Computed values

formula, symmetry, system, observed, theory, remark, result
MgV4O9, P4/n, -, -, r²SCAN+U, -, free path beyond which half of the heat is carried at 300 K by the Boltzmann equation in r2SCAN+U 1.5 nm; share of the heat-carrying phonons' scattering that is by four-phonon collisions at 300 K by the Boltzmann equation in r2SCAN+U 19.3 %
MgHg2, P6222, -, "MgHg2 (I4/mmm): formation enthalpy -60.5 kJ/mol (298 K, Knudsen effusion mass spectrometry)", the RPA on formation and cohesion (on r²SCAN's orbitals), -, formation energy by the RPA -0.15 eV per atom; cohesive energy by the RPA 0.88 eV per atom
Ca2FePdH6, P-3m1, -, -, r²SCAN, -, formation energy -0.45 eV/atom
Mg4Te3S, P3m1, -, -, r²SCAN+rVV10, -, volume 30.4 Å³/atom
Ba5PrCoHf5O18, R3, -, -, HSE, 4f levels left out, computed least direct gap 4.63 eV; computed band gap with spin-orbit coupling 4.57 eV
Sc3ZrAu4, Im-3m, -, -, "Meep, on r²SCAN", -, wire-grid extinction ratio at 248 nm 48.1 dB; wire-grid transmittance at 248 nm 42 %
ScMg3Al5C6, Cm, -, -, r²SCANh, without LO-TO splitting, highest zone-center phonon 735 cm-1
Bi6CdTe4, P-3m1, -, -, "HSE06, intrinsic part, bands filled at 300 K", -, spin Hall conductivity in HSE06 283 ħ/e S/cm; spin Hall conductivity in HSE06 with the spin along its own flow 181 ħ/e S/cm
Zn3As2S6, I-43m, -, -, r²SCAN, -, computed least direct gap 2.79 eV
Cu3Si2, R-3m, -, -, r²SCAN, -, formation energy 0.12 eV/atom
AlNbO3, C2/m, -, -, r²SCAN, -, formation energy -2.89 eV/atom
lithium niobite (LiNbO2), -, "temperature: 300, grain: 20", -, Boltzmann equation in r²SCAN, -, "mean lattice thermal conductivity at 300 K by the Boltzmann equation in r2SCAN 20.15 W/(m K); lattice thermal conductivity in its worst direction at 300 K by the Boltzmann equation in r2SCAN 5.45 W/(m K); ratio of the best direction's lattice thermal conductivity to the worst's at 300 K by the Boltzmann equation in r2SCAN 5.05; mean width of the phonons, as a share of their frequency, at 300 K by the Boltzmann equation in r2SCAN 1.60 %; share of the lattice thermal conductivity that is tunnelling between modes at 300 K by the Boltzmann equation in r2SCAN 0.79 %; mean lattice thermal conductivity in r2SCAN at 300 K in grains of 20 nm 9.6 W/(m K)"
Mo3As2Te2, R3m, -, -, linear response in r²SCAN, -, electron-phonon coupling λ in r2SCAN 0.41
CaFe2O4-type CaCo2O4, -, temperature: 300, -, r²SCAN+rVV10, -, lattice thermal conductivity in its best direction at 300 K by the Boltzmann equation in r2SCAN 53.71 W/(m K); mean lattice thermal conductivity with one isotope of each element at 300 K by the Boltzmann equation in r2SCAN 32.73 W/(m K); share of the heat-carrying phonons' scattering that is by four-phonon collisions at 300 K by the Boltzmann equation in r2SCAN 2.5 %; free path beyond which half of the heat is carried at 300 K by the Boltzmann equation in r2SCAN 63.8 nm; lattice thermal conductivity along a at 300 K by the Boltzmann equation in r2SCAN 20.43 W/(m K); lattice thermal conductivity along b at 300 K by the Boltzmann equation in r2SCAN 53.71 W/(m K)
thortveitite-type Sc2Si2O7 (111), -, -, -, r²SCAN, -, surface energy 1.25 J/m2
ordered Ge0.5Si0.5C (10-11), P3m1, -, -, r²SCAN, -, surface energy 2.70 J/m2
Cs2RbGaOS2, P2_1/c, -, -, HSE, -, lattice thermal conductivity along a at 300 K by the Boltzmann equation in HSE06 0.37 W/(m K); lattice thermal conductivity along b at 300 K by the Boltzmann equation in HSE06 0.33 W/(m K); lattice thermal conductivity along c at 300 K by the Boltzmann equation in HSE06 0.37 W/(m K); free path beyond which half of the heat is carried at 300 K by the Boltzmann equation in HSE06 7.6 nm; mean lattice thermal conductivity with one isotope of each element at 300 K by the Boltzmann equation in HSE06 0.36 W/(m K); share of the heat-carrying phonons' scattering that is by four-phonon collisions at 300 K by the Boltzmann equation in HSE06 14.7 %
CsHgSb, I4/mmm, -, -, r²SCAN+rVV10, -, density 4.55 g/cm³; energy above competing phases 173 meV/atom; cohesive energy 1.73 eV/atom
Ag3TaTe4, P-43m, temperature: 300, -, r²SCAN+rVV10, -, lattice thermal conductivity along c at 300 K by the Boltzmann equation in r2SCAN 2.17 W/(m K)
ScMgAl2, P4/mmm, -, -, r²SCAN, -, formation energy -0.36 eV/atom
Ga4OSe5, P1, -, -, "Meep, on r²SCAN with the gap of HSE06", -, wire-grid extinction ratio at 248 nm 35.8 dB; wire-grid transmittance at 248 nm 41 %
Cu2MgO4 (105), I4_1/amd, -, -, r²SCAN+U, may be polar, surface energy 1.04 J/m2
MgCo2O4, P2/m, -, -, r²SCAN, -, lattice thermal conductivity along a at 300 K by the Boltzmann equation in r2SCAN 35.98 W/(m K); lattice thermal conductivity along b at 300 K by the Boltzmann equation in r2SCAN 48.39 W/(m K); lattice thermal conductivity along c at 300 K by the Boltzmann equation in r2SCAN 15.98 W/(m K); free path beyond which half of the heat is carried at 300 K by the Boltzmann equation in r2SCAN 39.6 nm; mean lattice thermal conductivity with one isotope of each element at 300 K by the Boltzmann equation in r2SCAN 33.10 W/(m K); share of the heat-carrying phonons' scattering that is by four-phonon collisions at 300 K by the Boltzmann equation in r2SCAN 4.1 %
Mo2TcC, R-3m, -, -, r²SCAN, -, volume 13.0 Å³/atom
K2IrTaO6, Fm-3m, -, -, r²SCAN, -, largest atomic moment 0.80 μB; magnetisation 0.19 T; size of the spin polarisation at Fermi level 93 %; lead of parallel spins over the best other order 22 meV per magnetic atom
Te2Se (102), P2/c, -, -, r²SCAN, -, surface energy 0.09 J/m2
Ta(AsO3)(TeO3), P2_1, -, -, r²SCAN+rVV10, -, bulk modulus 39 GPa
La8Ti3W13O51, P3m1, -, -, "r²SCAN, from the Fermi surface", -, mean plasma frequency 2.74 eV
B3N2, I-43d, -, -, "r²SCAN with independent particles and HSE06's gap, at long wavelengths", -, long-wave birefringence by independent particles 0.000; long-wave refractive index by independent particles 2.16
BaHfN2, P4/nmm, -, -, HSEsol, -, volume 17.4 Å³/atom
SrGe2Br6, Pa-3, -, -, HSE, -, computed least direct gap 4.60 eV; density 3.01 g/cm³; energy above competing phases 51 meV/atom
Zr4InC3, P63/mmc, spin-orbit: if heavy, -, r²SCAN, -, "phonon-limited resistivity at 300 K along the best direction in r2SCAN, with any correction for spin-orbit coupling 17.10 μΩ cm; ratio of the highest to the lowest resistivity by direction in r2SCAN, with any correction for spin-orbit coupling 4.73; phonon-limited resistivity at 77 K by Ziman's formula in r2SCAN, with any correction for spin-orbit coupling 2.96 μΩ cm; rise of the phonon-limited resistivity with temperature at 300 K in r2SCAN, with any correction for spin-orbit coupling 0.410 % per K; Drude lifetime of the electrons at 300 K in r2SCAN, with any correction for spin-orbit coupling 22.3 fs; plasma energy in r2SCAN, with any correction for spin-orbit coupling 3.08 eV"